gas-phase ligand exchange RhCp(CO)2 + Al(CH3)3 → Rh(CH3)(CO)2 + Al(CH3)2Cp by PW6B95-D3(BJ)//ωB97X-D3(BJ) (remark: not checked against measurements; the saddle lies below the separated products; part of the path wasn't followed, so the barrier may be higher) → activation enthalpy at 298 K (from separated reactants, singlet path) 53.4 kJ/mol
h-BN-like Ga₀.₇₅Sc₀.₂₅N with 8.33% In substitution on the cation sublattice, layers constrained to be planar, zero stress, one Ga₃₂Sc₁₂In₄N₄₈ special quasirandom structure (SQS) by r2SCAN (remark: not checked against measurements) → energy relative to the wurtzite phase 270.0 meV per formula unit
clean β-Si₃N₄(0001) slab, surface Si atom (bonded to 3 N, and to C of the adsorbate; 0.2 Å below the adsorbate-free surface's top heavy atom) beside intact adsorbed InMe3, adsorbate coverage of 0.67 per nm² by r²SCAN on r²SCAN+rVV10 geometries (remark: the surface is metastable, as it has a lower form; partly dissociated, with a bond stretched by over 18%; at best metastable, as a reacted form is lower) → Bader charge of Si (ground state) 2.99 e, Bader charge of Si (with the core hole, counting its charge) 2.71 e
Rh (Fm3̄m), brittle cleavage along a (111) sheet of As solutes occupying Rh lattice sites, As areal density 4.0 nm⁻², i.e. 1 per 4 in-plane primitive cells, uncharged cell, interlayer spacing 2.19 Å at the cut by r2SCAN (remark: this method missed its lab check) → change in the relaxed work of separation per As atom (its segregation energy from the crystal to the new surface, negative if it embrittles) -1.35 eV, relative change in the relaxed work of separation (from the pure crystal's) -19.0 %
Si, V_Si–Liᵢ complex, charge +1, spin 1, about Cs symmetry, nucleus: Si with 4 Si at 2.36 to 2.37 Å, 3.68 Å from the atom with the most spin, mean of 2 alike by r²SCAN on HSE06 geometries (remark: the isotropic part lacks core polarization) → isotropic ²⁹Si hyperfine coupling a -12.6 MHz, axial ²⁹Si hyperfine coupling b (A∥ = a + 2b) -2.55 MHz
Hf₂Si₂O₅N₂ (amorphous), reaction Si-N + H2O → Si-OH + H-N of one molecule with one Si-N bond, at one 1.69 Å bond picked for a low transition state, with the attacked Si bonded to 3 O and 1 N, and the leaving N to 1 Si and 3 Hf at angles of 95°, 97° and 138° to the bond, in the product by r²SCAN+rVV10 (remark: a learned potential made the glass; other bonds change too; the attacked bond doesn't fully break) → Bader charge of the attacked Si 3.20 e, Bader charge of the leaving N -1.80 e, Bader charge of the molecule's O -1.43 e, Bader charge of the transferred H 0.41 e
BaSnO₃ perovskite, (110) film at +2% biaxial strain, space group Cmmm, pseudocubic axes a ≤ b by r²SCAN+rVV10 (remark: not checked against measurements; from finite fields, so perhaps 2-3% low) → optical permittivity along a 3.90, optical permittivity along b 3.93, optical permittivity along c 4.38
monoclinic HfO2 (P21/c), Mg on Hf's site next to a vacancy of O, charge -1, spin 1/2, on the O site with 3 Hf at a mean 2.08 Å, about C1 symmetry, nucleus: Hf with 6 O at 2.04 to 2.23 Å, 3.39 Å from the atom with the most spin by HSE06 (remark: hardly checked against measurements for such a metal; the orbital term is left out, and may be large; the isotropic part lacks core polarization) → isotropic ¹⁷⁷Hf hyperfine coupling a 123 MHz, axial ¹⁷⁷Hf hyperfine coupling b (A∥ = a + 2b) 10.7 MHz